## Cu3Al(021) [Pmmn]/SrIn2P2(0001) [P6_3/mmc]
r2SCAN+rVV10 with HSE06 band edges results
remark: this method failed a lab check: a barrier's change between two metals on one substrate
n-type Schottky barrier: 0.925 eV
p-type Schottky barrier: 0.0772 eV

## Au(111) [Fm-3m] grown on LiTaO3(11-20) [R3c]
r2SCAN+rVV10 results
remark: this method failed a lab check: work of separation
work of separation per unit area: 0.657 J/m^2

## rock salt CaO [Fm-3m]
r²SCAN results
net magnetic moment μ: 0.00 μB per atom

## Fm-3m YB12(100) on Pbca HfO2(010)
r2SCAN+rVV10 results
remark: this method failed a lab check: work of separation
work of separation per unit area: 2.76 J/m^2

## TaN(10-10) [P-62m] grown on MgO(100) [Fm-3m], lattice match 2
r2SCAN+rVV10 results
shortest nearest-neighbor distance across the interface: 2.12 Å

## PaAs(100) [Fm-3m] grown on Cs(100) [Im-3m]
r2SCAN+rVV10 results
work of separation per unit area: 0.401 J/m^2
shortest nearest-neighbor distance across the interface: 3.51 Å
Φ(PaAs) − Φ(Cs): 1.26 eV

## MgF2(110) [P4_2/mnm]/TiO2(110) [P4_2/mnm] heterointerface
r2SCAN+rVV10 with HSE06 band edges results
VBO (MgF2 − TiO2): -2.97 eV
CBO (MgF2 − TiO2): 3.29 eV

## C2/m TaAs2(20-1) on C2/c Ta2O5(110)
r2SCAN+rVV10 results
remark: this method failed a lab check: work of separation
work of separation per unit area: 0.771 J/m^2